Q: What does r2SCAN give for Cu on Ga's site next to Ga on As's site in zinc-blende GaAs in F-43m (charge -2, atom: As with 1 Cu at 2.33 Å and 3 Ga at 2.43 to 2.45 Å, 2.3 Å from the defect)?
A: The net Bader charge on As in the ground state is -0.61 e and the change in As Bader charge relative to the perfect crystal is 0.06 e.